First-principles data

Task: estimate the DFT (LDA) result for tetragonal TiZrCN (P4/mmm) (remark: doubtful: it includes the strain energy of another functional's geometry).
Answer: E$_f$ -1.5 eV atom⁻¹

Task: estimate the MACE-MPA-0+D3(BJ) (machine-learned potential) result for the point defect Va$_{\mathrm{W}}^{0}$ in rhombohedral ordered W$_{0.5}$Mo$_{0.5}$S$_2$ (R3m) (24-atom cell, from the pure elements).
Answer: ΔE$_f$ 4.8 eV

Task: estimate the DFT (r2SCAN) result for Ga substituting for Mg in MgCdHgTe3 (P3m1) (1 in 4) (remark: doubtful: the moment doesn't fit the electron count, so bands are partly filled on this k-mesh).
Answer: total spin moment per cell 0.555 μB and largest atomic spin magnetic moment 0.131 μB

Task: estimate the MACE-MPA-0 (machine-learned potential) result for the point defect Va$_{\mathrm{Ga}}^{0}$ (6-fold site) in triclinic Ru$_3$Ga$_4$ (P$\bar{1}$) (35-atom cell, Ga-rich).
Answer: ΔE$_f$ 1.9 eV

Task: estimate the vdW-DF-C09 result for the (11-20) surface of Al2PAs (P3m1) (11.9 Å film) (remark: doubtful: it includes the strain energy of another functional's geometry).
Answer: surface formation energy 1.0 J/m²

Task: estimate the DFT (PBEsol) result for La2Pt2BiSb (P-4m2).
Answer: highest Gamma-point phonon wavenumber of the calculated cell 164.7 cm⁻¹ and mixing energy relative to LaPtBi and LaPtSb in the F$\bar{4}$3m structure 0.552 meV/atom

Q: What does DFT (LDA) give for the rocksalt CdTe(110) surface (6.4 Å film)?
A: The density of states N(E) averaged over approximately E$_F$ ± 0.2 eV is 0.463 states/eV per atom.

Q: What does AM05 give for the point defect Va$_{\mathrm{As}}^{0}$ (site 5 of 5) in monoclinic InAl$_5$PAs$_5$ (Cm) (36-atom cell, from the pure elements) (remark: doubtful: it includes the strain energy of another functional's geometry)?
A: The ΔE$_f$ is 3.3 eV.

Q: What does DFT (PBEsol) give for the point defect S$_{\mathrm{N}}$ (site 2 of 2) in β-Si$_3$N$_4$ (P6$_3$/m) (1 in 16) (remark: doubtful: it includes the strain energy of another functional's geometry)?
A: The substitutional energy is 5.3 eV.

Task: estimate the DFT (LDA) result for the orthorhombic TaMo(010) surface (Cmmm) (11.7 Å film).
Answer: density of states N(E) averaged over approximately E$_F$ ± 0.2 eV 0.843 states/eV per atom

Task: estimate the SCAN result for the point defect Va$_{\mathrm{Pd}}^{0}$ in monoclinic PtPdSi$_2$ (P2$_1$/m) (32-atom cell, from the pure elements) (remark: doubtful: it includes the strain energy of another functional's geometry).
Answer: ΔE$_f$ 2.1 eV

Task: estimate the DFT (PBEsol) result for the point defect Va$_{\mathrm{W}}^{0}$ in 2H-WSe$_2$ (24-atom cell) (remark: doubtful: the moment doesn't fit the electron count, so bands are partly filled on this k-mesh).
Answer: total spin moment per cell 0.741 μB and largest atomic spin magnetic moment 0.111 μB